Calculated properties

| compound | symmetry | functional | mean bond length between the Ir site and its 10 nearest neighbours [angstrom] |
|---|---|---|---|
| PtIr3GeSi3 | Pm | GGA-PBEsol | 2.656 |
| PtIr2NiSi4 | Pm | GGA-PBEsol | 2.601 |